Simulation summary

[HSE06] AlBP2 [P-3m1]: computed energy band gap = 0.0 eV
[LDA] SnPtSe4, 2D sheet, lattice parameters set to SnPtS4 values: ionization potential = 5.3 eV
[PBEsol] stannite Cu2ZnSiTe4 [I-42m]: cell volume per atom = 26 A^3/atom
[r2SCAN] Ba3NAs [Pm-3m], +1% uniaxial strain along [111]: unit cell dimension a = 5.422 Å, crystallographic density Dx = 5.220 g/cm3, mean nearest-neighbour distance = 2.932 Å, shortest As–neighbor distance in the first coordination shell = 3.818 Å, maximum first-shell bond length around arsenic = 3.850 Å, mean transverse strain ε_trans = -0.256 %
[r2SCAN] Ru2FeV [Fm-3m]: net spin moment = 1.2 μB per atom
[r2SCAN] ScCu2GaO4 [P-3m1] (remark: without LO-TO splitting): highest Γ-point phonon frequency = 753 cm-1
[PET-OMat-S (machine-learned potential)] HfTi3AlN3 [P-3m1]: K0 = 188 GPa
[r2SCAN] potassium tetrafluorocuprate(II) [P21/c]: net spin moment = 0.1 μB per atom
[r2SCAN] WMo2CrN4 [P3m1]: density of states within about 0.2 eV of the Fermi energy = 0.484 states/eV per atom
[PBE+U] EuSc2PtSi3 [Pnma]: unit cell dimension a = 12.03 Å, unit-cell parameter b = 4.109 Å, lattice constant c = 10.77 Å
[PBE] wurtzite cadmium telluride (remark: doubtful): εs = 12; vs experiment: CdTe (F-43m): static permittivity 10.5 (single crystal, 293 K, chemically polished, infrared reflectivity)
[TPSS] silver selenide [Cmce] (remark: doubtful: it includes the strain energy of another functional's geometry): ΔEf = 0.0 eV per atom; vs experiment: Ag2Se (P212121): formation enthalpy -38 kJ/mol (298 K)
[vdW-DF2] diamond-cubic germanium: density of states within about 0.2 eV of the Fermi energy = 0.084 states/eV per atom
[r2SCAN] AuAg2CuIn12 [Pmm2]: unit cell dimension a = 4.682 Å, unit-cell parameter b = 5.973 Å, lattice constant c = 14.00 Å, crystallographic density Dx = 7.863 g/cm3, mean nearest-neighbour distance = 2.788 Å, shortest In–neighbor distance in the first coordination shell = 2.659 Å
[PET-OMat-S (machine-learned potential)] CrCoB2 [Amm2]: Voigt–Reuss–Hill shear modulus = 157.7 GPa, Young's modulus (Voigt–Reuss–Hill average) = 398.7 GPa, polycrystalline Poisson's ratio ν (Hill average) = 0.264, longitudinal sound speed in the polycrystalline material = 8.544 km s⁻¹, vt (polycrystal) = 4.837 km s⁻¹, θD from the mean sound velocity = 795.3 K
[PBEsol] HgZn2SeTe2 [P3m1], P = 2 GPa (remark: without LO-TO splitting): highest Γ-point phonon frequency = 201 cm-1
[rVV10] ordered Al0.5Ga0.5 [P4/mmm]: wavenumber of the lowest-lying optical phonon at the Brillouin zone centre (negative if imaginary) = 119.0 cm-1
[RPBE+SOC] ScNbN2Cl2 [P-6m2]: density of states within about 0.2 eV of the Fermi energy = 0.723 states/eV per atom
[PBEsol] Co3Ge2 [P-6m2]: density of states within about 0.2 eV of the Fermi energy = 0.941 states/eV per atom, spin polarisation near the Fermi level = -31.09 %, maximum local spin moment = 0.767 μB
[LDA] HfSnCl8 [P2] (remark: doubtful): electron effective mass m* = 2.83 m_0
[SCAN] Mg14AlCd [P-6m2] (remark: doubtful: it includes the strain energy of another functional's geometry): ΔEf = 0.0 eV per atom
[PBEsol] Zn7S4Se3 [R3m], R3m order with 14% unlike pairs: total energy with respect to the R3m configuration with 29% unlike-atom pairs = -0.153 meV per atom
[PBE] NdV4Si12 [Im-3]: unit cell dimension a = 8.485 Å
[PBEsol] hübnerite (manganese tungstate), (100) plane strained biaxially by +3%: electron effective mass m* = 1.67 m_0